First-principles data

According to PBEsol, monoclinic ordered Na$_{0.75}$Li$_{0.25}$Ge$_{2}$N$_{3}$ (Cm) has a mixing energy relative to LiGe$_{2}$N$_{3}$ and NaGe$_{2}$N$_{3}$ in the Cmc21 structure of 9.726 meV/atom.